formula; case; functional; remark; result
bare TiO₂ rutile (110) surface; "surface Ti atom (bonded to 5 O, and to O of the adsorbate; 1.0 Å below the adsorbate-free surface's top heavy atom) beside the adsorbed product of the step MeOH → OMe* + H* (MeOH dissociates at a bond to H), θ = 0.87 nm⁻²"; r2SCAN ΔSCF on r2SCAN+rVV10 geometries; "the product may have lower forms; less sure for a transition metal in a compound"; initial-state contribution to the Ti 2p3/2 core-level shift relative to the substrate peak -0.14 eV
amorphous Al₂O₃ surface with OH at an areal density of 7.2 nm⁻²; "Ti atom (in Cl3Ti; bonded to 3 Cl, and to O of the surface) of the adsorbed product of the step O-H* + TiCl4 → O-TiCl3* + HCl, θ = 0.90 nm⁻²"; r2SCAN ΔSCF on r2SCAN+rVV10 geometries; "not checked against measurements; one small patch, and a learned potential made the glass; the surface is metastable, as it has a lower form; the product may have lower forms; less sure for a transition metal in a compound"; initial-state contribution to the Ti 2p3/2 core-level shift relative to Ti bonded to 4 Cl in gas-phase TiCl₄ -1.32 eV